formula, space group, system, functional, remark, result
lithium strontium orthosilicate, P3121, +2.25% shear strain between [11-20] and [1-100], DFT-PBEsol, doubtful, hole conductivity effective mass (directional harmonic mean) 3.195 mₑ
Mg4GeSiO8, F-43m, -, DFT-PBEsol, -, εs 8